{"formula": "La2NiCu3Sn4", "sg": "P-4m2", "xc": "r²SCAN", "colour CIELAB (L*)": 77, "colour CIELAB (a*)": -1, "colour CIELAB (b*)": 6, "colour CIELAB (C*)": 6}
{"formula": "Ni3Zn2Ga2", "sg": "R-3m, No. 166", "xc": "r²SCAN", "mean Bader basin volume (Ni) [Å³]": 12.5, "mean Bader basin volume (Zn) [Å³]": 13.4, "mean Bader basin volume (Ga) [Å³]": 12.7}